Computed values

When a sheet of GeP is calculated with SCAN, the ionization energy is 5.84 eV.
When Pb₃SnTi₂O₉ (#25) (+3.6% biaxial strain in the (010) plane) is calculated with DFT-PBE, the volume is 15.3 Å³/atom.
When TiNb₄CN₄ (#12) (+1% uniaxial strain along [100]) is calculated with DFT-r2SCAN, the longest distance from N to its first shell of neighbours is 2.261 Å and the mean transverse strain is -0.314 %.
We ran MACE-MPA-0 (machine-learned potential) on Ta₂AlN₃ (#174) and found that its energy of formation is -0.85 eV/atom.
We ran DFT-PBE on Au5Sb (R32) and found that its energy of formation is 0.06 eV/atom.
When Ag3Co (Imm2) (on the lattice of Ru3Co) is calculated with WC, the density of states within about 0.2 eV of the Fermi level is 0.830 states/eV per atom, the mean Fermi velocity is 2.914 10⁵ m/s, the spin polarisation near the Fermi level is -65.11 % and the largest spin moment on one atom is 1.422 μB.
We ran PBEsol+D3(BJ) on SnO (#31) (-0.5% uniaxial strain along [001]) (remark: doubtful: it relaxed to a cell whose proportions differ from the given one's by over 8%; without LO-TO splitting) and found that its top optical phonon is 459 cm-1.
When GeSiC (#44) (+2% biaxial strain in the (001) plane) is calculated with DFT-PBEsol, the volume is 14.5 Å³/atom.